DFT results

1. Hf2NiP(010) (P21/m), 3.6 Å thick: LDA workfunction 3.61 eV
2. La6In2CO (Fm-3m): HSE06 N(E) within ~0.4 eV of EF 0.401 states/eV per atom
3. BaSr3Pd (Pm-3m): r2SCAN+SOC N(E) within ~0.4 eV of EF 0.815 states/eV per atom
4. Ca2Rh3Zn (R-3m), neutral V_Rh defect, periodic cell with 24 atoms: PBEsol N(E) within ~0.4 eV of EF 0.787 states/eV per atom
5. Cd2Zn5S6Te (R3m), neutral Cu_i defect, 42-site supercell, all Δμ = 0 relative to the elemental phases: LDA E_f 2.23 eV
6. Ti2Pt2In (P4/mbm): r2SCAN+SOC enthalpy of formation -0.85 eV/atom
7. ordered Mg0.2Cd0.4Zn0.4O (Cm), Ga_Zn defect (site 2 of 2), substituted fraction x = 1/6: r2SCAN cell parameter a 11.11 Å, unit cell dimension b 3.330 Å, c-axis lattice parameter 8.327 Å, ⟨dNN⟩ (dopant site, 4-fold coordination) 1.875 Å, relative variation of the volume per atom 0.308 %
8. Gd2ZrO5 (Cmcm), (001) surface, 5.4 Å film: HSE06 E_vac − E_CBM 1.18 eV
9. ordered GaSe0.75S0.25 (C2/m), isolated sheet, 3L: PBEsol+D3(BJ) directionally averaged hole effective mass (harmonic mean) 3.085 m0
10. NbW2Mo2S10 (Cm): rVV10 enthalpy of formation -0.98 eV/atom
11. wurtzite-derived Mg2PN3, Co_P defect, substituted fraction x = 1/6: r2SCAN cell parameter a 9.751 Å, unit cell dimension b 5.671 Å, c-axis lattice parameter 4.736 Å, ⟨dNN⟩ (dopant site, 4-fold coordination) 1.756 Å, relative variation of the volume per atom 1.210 %
12. NbNi4(100) (Imma), 7.6 Å thick: BEEF-vdW (remark: doubtful: it includes the strain energy of another functional's geometry) surface energy 2.21 J m-2
13. W2CrTeO12 (P1), neutral V_W defect (5-fold site), periodic cell with 32 atoms: HSE06 mean radial shift ⟨Δr⟩ of the defect's first neighbours (negative if inward) 0.025 Å, largest atomic shift in the host crystal 0.181 Å
14. VCrIrSi (F-43m): AM05 enthalpy of formation -0.51 eV/atom
15. Y4Pd3Cu (Pmm2), neutral Cu_Y defect (next to 2 Cu and 5 Pd), 32-site supercell, all Δμ = 0 relative to the elemental phases: PBEsol E_f 2.16 eV
16. MnFe7 (Cmmm): r2SCAN (remark: doubtful; without LO-TO splitting) highest optical phonon frequency at Γ 269 cm⁻¹
17. AgCu9 (Pmmm): PBEsol min. optical phonon freq. at Γ (imag. as negative) 45.53 cm⁻¹
18. Mg5Y6Bi (Immm): r2SCAN N(E) within ~0.4 eV of EF 0.750 states/eV per atom
19. CaLaAgSe3 (Cmcm), neutral Se_Ag defect, 36-site supercell, all Δμ = 0 relative to the elemental phases: HSE06 (remark: doubtful: it includes the strain energy of another functional's geometry) E_f 1.93 eV
20. Sc4Ru3Si, (110) slab, thickness: approx. 9 Å, indexing: ordered cell, substitution: Ni for outermost Ru: PBEsol N(E) within ~0.2 eV of EF 0.638 states/eV per atom
21. ordered Si0.5Ge0.5O2(010) (Cmmm), 12.3 Å thick: HSE06@PBE calculated energy band gap 4.20 eV
22. Bi2O2Te (I4/mmm), Ge_Te defect, substituted fraction x = 1/5: HSE06 c-axis lattice parameter 13.24 Å, ⟨dNN⟩ (dopant site, 22-fold coordination) 3.807 Å, relative variation of the volume per atom 4.833 %
23. Rh2Ag3AuZn6 (I4mm): PBEsol polycrystalline longitudinal elastic wave velocity vl 4.304 km/s, polycrystalline shear wave velocity 2.066 km/s, θD from the mean sound velocity 283.6 K
24. Rb2TeSe2(110) (Cmc21), 19.0 Å thick: r2SCAN E_vac − E_CBM 2.88 eV